LaBiI$_6$, neutral La antisite on the Bi site in a sheet, 32-atom cell by PBE → ionization energy 6.7 eV
SnGe$_2$C$_3$ [Imm2], (010) surface plane, 15.0 Å film, hydrogen-capped by HSE06@PBE → ionization energy 4.7 eV
CdZnO2 [Pmn21], (010) surface, 6.1 Å film by r²SCAN → ionization energy 5.6 eV
Cs2NaScF6 [Fm-3m], (110) surface, 9.1 Å film by LDA → ionization energy 8.1 eV
WS2, neutral W vacancy in a sheet, 36-atom cell by PBEsol → ionization energy 5.6 eV
9R-ZnS, (11$\bar{2}$0) surface plane, 7.6 Å film by HSE06 → ionization energy 6.9 eV; vs experiment: ZnS (phase not stated): ionisation energy 7.5 eV
Mg$_6$SiGe$_2$ [Immm], (001) surface plane, 13.5 Å film by PBE → ionization energy 3.6 eV
Sn$_3$S$_2$Se$_4$ [Cm], freestanding sheet, 1 layer by optB86b-vdW (remark: doubtful) → ionization energy 6.1 eV
zinc-blende GaN [F$\bar{4}$3m], (110) surface plane, 9.6 Å film by HSE06@PBE → ionization energy 6.6 eV; vs experiment: GaN (P63mc): ionisation energy 7.5 eV (p-type; sum of electron affinity and band gap)
BaClBr [P4/nmm], (100) surface plane, 7.4 Å film by PBE → ionization energy 7.1 eV
SnSi3 [P3m1], (11-20) surface, 4.0 Å film, hydrogen-capped by PBEsol → ionization energy 5.5 eV
demicheleite-(I) (BiSI) [Pnma], (010) surface plane, 8.3 Å film by r²SCAN → ionization energy 6.3 eV; vs experiment: BiSI (Pnma): ionisation energy 6.1 eV (approximate; BiOI contamination observed on sample surface)